Computed values

| Crystal | Space group | Theory | Remark | Maximum zone-center phonon frequency (no LO-TO splitting) [cm⁻¹] |
|---|---|---|---|---|
| CoCu | P63/mmc | DFT (PBEsol) | without LO-TO splitting | 283 |
| Zn4SSeTe2 | Cm | SevenNet-l3i5 (machine-learned potential) | without LO-TO splitting | 272 |
| rhombohedral indium gallium aluminum arsenide (In2Ga2AlAs5) | R3m, No. 160 | DFT (PBE) | without LO-TO splitting | 351 |
| MnCoNi2 | Pmmm | PET-OMat-S (machine-learned potential) | not the ground state; without LO-TO splitting | 268 |
| BiSb3SeTe5 | Cm | DFT (PBE) | without LO-TO splitting | 166 |
| rhombohedral ZnGeBr6 | R3, No. 146 | PBE+D3(BJ) | without LO-TO splitting | 237 |
| orthorhombic Au-Cu-Sn compound AuCuSn2 | Pnnm, No. 58 | MACE-MPA-0 (machine-learned potential) | without LO-TO splitting | 189 |
| LiGaAsI | R3m | DFT (PBE) | without LO-TO splitting | 359 |